First-principles data

[DD-PBE0 on HSE06 geometries] 4H-silicon carbide, nickel dopant on a silicon site, 4H polytype, charge -2, spin 1, on the hexagonal site of Si, about C3v symmetry, nucleus: Si with 4 C at 1.82 to 1.91 Å, 3.1 Å from the atom with the most spin, mean of 3 alike: spin density integrated over the atom's Voronoi cell = 0.002 electrons